DFT results

When the reaction Si-O + H2O → Si-OH + H-O of one molecule with one Si-O bond in amorphous SiOₓ with x = 1.5 (modelled as Si44O66) (at one 1.63 Å bond picked for a low product, with the attacked Si bonded to 4 O, and the leaving O to 2 Si at an angle of 153° to the bond, at the transition state) is calculated with r²SCAN+rVV10 (remark: the glass is a bond-switching model), the Bader charge on the attacked Si atom is 3.27 e, the partial charge (Bader) on the leaving O is -1.54 e, the q_Bader(O of the molecule) is -1.39 e and the net Bader charge on the transferring H is 0.65 e. When the reaction Si-F + H2O → Si-OH + HF of one molecule with one Si-F bond in amorphous silicon oxyfluoride (SiOF) whose F atomic fraction is 7% (represented by Si36F8O68) (at one 1.59 Å bond picked for a low transition state, with the attacked Si bonded to 1 F and 3 O, and the leaving F to 1 Si, before the molecule comes) is calculated with r²SCAN+rVV10 (remark: the glass is a bond-switching model), the Bader charge on the attacked Si atom is 3.28 e and the partial charge (Bader) on the leaving F is -0.85 e. We ran r²SCAN+rVV10 on the reaction Si-O + H2 → Si-H + H-O of one molecule with one Si-O bond in organosilica glass (SiCOH) with Si:CH3 = 3:2 (model composition Si27C18O45H54) (transition state for attack on a representative 1.61 Å Si–O bond, attacked Si coordinated by 4 O, leaving O by 2 Si at 145° to that bond) (remark: the glass is a bond-switching model) and found that its Bader charge on the attacked Si atom is 3.22 e, its partial charge (Bader) on the leaving O is -1.54 e, its Bader charge of the molecule's attacking hydrogen is -0.62 e and its net Bader charge on the transferring H is 0.57 e. We ran r²SCAN+rVV10 on the reaction Si-C + NH3 → Si-NH2 + H-C of one molecule with one Si-C bond in hydrogen-free silicon oxycarbide glass with 9 atomic percent carbon (simulated as Si42C10O64) (at one 1.97 Å bond picked as typical, with the attacked Si bonded to 3 O and 1 C, and the leaving C to 4 Si at angles of 100°, 110° and 111° to the bond, with the molecule beside it, before it reacts) (remark: the glass is a bond-switching model; other bonds change too) and found that its Bader charge on the attacked Si atom is 3.12 e, its partial charge (Bader) on the leaving C is -2.71 e, its q_Bader(N of the molecule) is -1.34 e and its net Bader charge on the transferring H is 0.47 e. When the reaction Si-C + HF → Si-F + H-C of one molecule with one Si-C bond in a-SiOCN containing 11 at.% H (Si40O40N18C10H14 cell) (at one 1.88 Å bond picked as typical, with the attacked Si bonded to 2 O, 1 N and 1 C, and the leaving C to 2 H and 2 Si at angles of 106°, 106° and 129° to the bond, at the transition state) is calculated with r²SCAN+rVV10 (remark: the glass is a bond-switching model), the Bader charge on the attacked Si atom is 3.12 e, the partial charge (Bader) on the leaving C is -1.36 e, the q_Bader(F of the molecule) is -0.79 e and the net Bader charge on the transferring H is 0.46 e. We ran r²SCAN+rVV10 on the reaction Si-O + H2 → Si-H + H-O of one molecule with one Si-O bond in borophosphosilicate glass with a 3:2:14 molar ratio of boron to phosphorus to silicon (model composition Si28B6P4O75) (pre-reaction complex at one 1.61 Å bond chosen for a low-energy transition state, attacked Si bonded to 4 O, leaving O bonded to 2 Si, Si–O–Si angle 149°) (remark: the glass is a bond-switching model) and found that its Bader charge on the attacked Si atom is 3.28 e, its partial charge (Bader) on the leaving O is -1.62 e, its Bader charge of the molecule's attacking hydrogen is -0.05 e and its net Bader charge on the transferring H is 0.05 e. When the reaction Si-O + H2O → Si-OH + H-O of one molecule with one Si-O bond in glassy phosphosilicate network of composition Si32P4O74 with 0.125 P atoms per Si (pre-reaction complex at one 1.62 Å bond chosen for a low-energy transition state, attacked Si bonded to 4 O, leaving O bonded to 2 Si, Si–O–Si angle 132°) is calculated with r²SCAN+rVV10 (remark: the glass is a bond-switching model), the Bader charge on the attacked Si atom is 3.27 e, the partial charge (Bader) on the leaving O is -1.63 e, the q_Bader(O of the molecule) is -1.36 e and the net Bader charge on the transferring H is 0.67 e. We ran r²SCAN+rVV10 on the reaction Si-O + H2O → Si-OH + H-O of one molecule with one Si-O bond in borosilicate glass with four B to 15 Si (modelled as Si30B8O72) (at one 1.63 Å bond picked as typical, with the attacked Si bonded to 4 O, and the leaving O to 2 Si at an angle of 140° to the bond, at the transition state) (remark: the glass is a bond-switching model) and found that its Bader charge on the attacked Si atom is 3.26 e, its partial charge (Bader) on the leaving O is -1.54 e, its q_Bader(O of the molecule) is -1.41 e and its net Bader charge on the transferring H is 0.66 e. We ran r²SCAN+rVV10 on the reaction Si-C + NH3 → Si-NH2 + H-C of one molecule with one Si-C bond in hydrogenated amorphous silicon carbide (SiC:H) with 42% H (modelled as Si40C44H60) (at one 1.88 Å bond picked as typical, with the attacked Si bonded to 4 C, and the leaving C to 2 H and 2 Si at angles of 107°, 108° and 111° to the bond, at the transition state) (remark: the glass is a bond-switching model) and found that its Bader charge on the attacked Si atom is 2.72 e, its partial charge (Bader) on the leaving C is -1.12 e, its q_Bader(N of the molecule) is -1.43 e and its net Bader charge on the transferring H is 0.49 e. We ran r²SCAN+rVV10 on the reaction Si-O + HCl → Si-Cl + H-O of one molecule with one Si-O bond in a-Si2N2O (at one 1.63 Å bond picked for a low transition state and for a low product, with the attacked Si bonded to 3 O and 1 N, and the leaving O to 2 Si at an angle of 120° to the bond, before the molecule comes) (remark: a learned potential made the glass) and found that its Bader charge on the attacked Si atom is 3.19 e and its partial charge (Bader) on the leaving O is -1.62 e. We ran r²SCAN+rVV10 on the reaction Si-OH + H2O → Si-OH + H2O of one molecule with one Si-OH bond in SiO2 glass with six Si atoms per OH group (represented by Si36O75H6) (at one 1.61 Å bond picked for a low transition state, with the attacked Si bonded to 4 O, and the leaving O to 1 H and 1 Si at an angle of 120° to the bond, with the molecule beside it, before it reacts) (remark: the glass is a bond-switching model) and found that its Bader charge on the attacked Si atom is 3.26 e, its partial charge (Bader) on the leaving O is -1.50 e, its q_Bader(O of the molecule) is -1.26 e and its net Bader charge on the transferring H is 0.66 e. We ran r²SCAN+rVV10 on the reaction Si-CH3 + H2O → Si-OH + CH4 of one molecule with one Si-CH3 bond in organosilicate glass (SiCOH) with one methyl group to three Si (modelled as Si30C10O55H30) (at one 1.83 Å bond picked as typical, with the attacked Si bonded to O at 1.61, O at 1.62, O at 1.64 and C at 1.83 Å, and the leaving C to 3 H and 1 Si at angles of 110°, 111° and 112° to the bond, with the molecule beside it, before it reacts) (remark: the glass is a bond-switching model) and found that its Bader charge on the attacked Si atom is 3.16 e, its partial charge (Bader) on the leaving C is -0.81 e, its q_Bader(O of the molecule) is -1.25 e and its net Bader charge on the transferring H is 0.60 e. When the reaction Si-N + H2O → Si-OH + H-N of one molecule with one Si-N bond in SiN:H (amorphous, H content 20 at.%, model Si44N62H26) (at one 1.79 Å bond picked for a low transition state and for a low product, with the attacked Si bonded to 1 H and 3 N, and the leaving N to 1 H and 2 Si at angles of 109° and 136° to the bond, in the product) is calculated with r²SCAN+rVV10 (remark: the glass is a bond-switching model), the Bader charge on the attacked Si atom is 3.04 e, the partial charge (Bader) on the leaving N is -1.60 e, the q_Bader(O of the molecule) is -1.48 e and the net Bader charge on the transferring H is 0.45 e. We ran r²SCAN+rVV10 on the reaction Si-O + H2S → Si-SH + H-O of one molecule with one Si-O bond in amorphous SiO2 (at one 1.63 Å bond picked for a low transition state, with the attacked Si bonded to 4 O, and the leaving O to 2 Si at an angle of 117° to the bond, in the product) (remark: a learned potential made the glass) and found that its Bader charge on the attacked Si atom is 3.12 e, its partial charge (Bader) on the leaving O is -1.50 e, its q_Bader(S of the molecule) is -0.62 e and its net Bader charge on the transferring H is 0.68 e. When the reaction Si-N + HF → Si-F + H-N of one molecule with one Si-N bond in a-Hf2Si2O5N2 (at one 1.78 Å bond picked for a low transition state and for a low product, with the attacked Si bonded to 3 O and 1 N, and the leaving N to 3 Si at angles of 116° and 120° to the bond, in the product) is calculated with r²SCAN+rVV10 (remark: a learned potential made the glass; the molecule splits at another bond first), the Bader charge on the attacked Si atom is 3.27 e, the partial charge (Bader) on the leaving N is -2.03 e, the q_Bader(F of the molecule) is -0.86 e and the net Bader charge on the transferring H is 0.50 e. When the reaction Si-N + NH3 → Si-NH2 + H-N of one molecule with one Si-N bond in hydrogenated amorphous silicon carbonitride (SiCN:H) with 21% H (modelled as Si46N32C26H28) (at one 1.84 Å bond picked for a low transition state, with the attacked Si bonded to 1 N and 3 C, and the leaving N to 3 Si at angles of 84° and 132° to the bond, at the transition state) is calculated with r²SCAN+rVV10 (remark: the glass is a bond-switching model), the Bader charge on the attacked Si atom is 2.77 e, the partial charge (Bader) on the leaving N is -2.15 e, the q_Bader(N of the molecule) is -1.50 e and the net Bader charge on the transferring H is 0.50 e. When the reaction Si-C + H2O → Si-OH + H-C of one molecule with one Si-C bond in amorphous SiCN:H dielectric whose H atomic fraction is 39% (represented by Si36N22C28H54) (at one 1.91 Å bond picked for a low transition state, with the attacked Si bonded to 1 N and 3 C, and the leaving C to 4 Si at angles of 99°, 102° and 108° to the bond, in the product) is calculated with r²SCAN+rVV10 (remark: the glass is a bond-switching model), the Bader charge on the attacked Si atom is 2.96 e, the partial charge (Bader) on the leaving C is -2.13 e, the q_Bader(O of the molecule) is -1.53 e and the net Bader charge on the transferring H is 0.06 e. We ran r²SCAN+rVV10 on the reaction Si-CH3 + H2O → Si-OH + CH4 of one molecule with one Si-CH3 bond in methyl-terminated OSG (SiCOH) with Me/Si = 1.0 (Si22C22O33H66 cell) (at one 1.83 Å bond picked for a low product, with the attacked Si bonded to 3 O and 1 C, and the leaving C to 3 H and 1 Si at angles of 108°, 111° and 113° to the bond, before the molecule comes) (remark: the glass is a bond-switching model) and found that its Bader charge on the attacked Si atom is 3.15 e and its partial charge (Bader) on the leaving C is -0.78 e. When the reaction Si-O + H2 → Si-H + H-O of one molecule with one Si-O bond in a-HfSiO4 (at one 1.6 Å bond picked for a low product, with the attacked Si bonded to 4 O, and the leaving O to 2 Si at an angle of 130° to the bond, with the molecule beside it, before it reacts) is calculated with r²SCAN+rVV10 (remark: a learned potential made the glass), the Bader charge on the attacked Si atom is 3.25 e, the partial charge (Bader) on the leaving O is -1.63 e, the Bader charge of the molecule's attacking hydrogen is 0.00 e and the net Bader charge on the transferring H is 0.01 e. We ran r²SCAN+rVV10 on the reaction Si-N + HCl → Si-Cl + H-N of one molecule with one Si-N bond in a-Si3N4 (post-reaction structure, one 1.74 Å bond selected for a low transition state, 4 N on the attacked Si, 3 Si on the leaving N, angles to that bond at N of 91° and 124°) (remark: a learned potential made the glass; the molecule falls apart with no barrier; the attacked bond doesn't fully break) and found that its Bader charge on the attacked Si atom is 3.08 e, its partial charge (Bader) on the leaving N is -2.06 e, its q_Bader(Cl of the molecule) is -0.77 e and its net Bader charge on the transferring H is 0.44 e. We ran r²SCAN+rVV10 on the reaction Si-C + H2O → Si-OH + H-C of one molecule with one Si-C bond in a-SiBCN containing 8 at.% H (Si28B24N54C8H10 cell) (at one 1.93 Å bond picked for a low transition state, with the attacked Si bonded to 3 N and 1 C, and the leaving C to 2 B and 2 Si at angles of 95°, 112° and 129° to the bond, before the molecule comes) (remark: the glass is a bond-switching model) and found that its Bader charge on the attacked Si atom is 2.89 e and its partial charge (Bader) on the leaving C is -2.44 e. We ran r²SCAN+rVV10 on the reaction Si-O + H2O → Si-OH + H-O of one molecule with one Si-O bond in amorphous La2Si2O7 (at one 1.61 Å bond picked for a low transition state, with the attacked Si bonded to 4 O, and the leaving O to 1 Si and 2 La at angles of 115° and 144° to the bond, at the transition state) (remark: a learned potential made the glass; other bonds change too; the highest of 2 saddles; the attacked bond doesn't fully break) and found that its Bader charge on the attacked Si atom is 3.19 e, its partial charge (Bader) on the leaving O is -1.45 e, its q_Bader(O of the molecule) is -1.35 e and its net Bader charge on the transferring H is 0.63 e. We ran r²SCAN+rVV10 on the reaction Si-N + HF → Si-F + H-N of one molecule with one Si-N bond in Si52N56H16 model of Si-rich a-SiN:H with 13% hydrogen content (at one 1.78 Å bond picked for a low transition state, with the attacked Si bonded to 3 N and 1 Si, and the leaving N to 3 Si at angles of 103° and 113° to the bond, before the molecule comes) (remark: the glass is a bond-switching model) and found that its Bader charge on the attacked Si atom is 2.72 e and its partial charge (Bader) on the leaving N is -2.29 e. When the reaction Si-O + HF → Si-F + H-O of one molecule with one Si-O bond in organosilicate glass (SiCOH) with 25% of its bridges as Si-CH2-Si (Si32C16O48H32 model) (initial adsorbate-free structure, one representative bond, r = 1.63 Å, attacked atom Si (neighbors O ×4), leaving atom O (neighbors Si ×2, bond angle 144°)) is calculated with r²SCAN+rVV10 (remark: the glass is a bond-switching model), the Bader charge on the attacked Si atom is 3.28 e and the partial charge (Bader) on the leaving O is -1.64 e.